First-principles data

At the LAK on r²SCAN geometries level, an O atom (bonded to 2 In and 1 Ga; 3.40 Å from the defect) at an O vacancy (charge +2; the missing O was bonded to 2 In and 1 Ga; nearest metals In at 2.2 Å, Ga at 2.3 Å, In at 2.4 Å, In at 3.3 Å and Ga at 3.6 Å) in underdense amorphous InGaZnO4 of density 5.53 g/cm³ (remark: such values missed their lab check; a learned potential made the glass) shows an electric quadrupole coupling constant C_Q of the O-17 nucleus of 4.18 MHz.